First-principles data

## orthorhombic FeCoPtNi intermetallic [Pmmm]
MACE-MPA-0 (machine-learned potential) results
remark: without LO-TO splitting
highest-frequency Γ mode without LO–TO splitting: 227 cm^-1

## C6H16ClIN2Zn [C2/c], at 3 GPa
rVV10 results
remark: without LO-TO splitting
highest-frequency Γ mode without LO–TO splitting: 3113 cm^-1